According to r2SCAN+rVV10, CdAg2SnTe4 [I-42m] has a calculated band gap of 0.15 eV.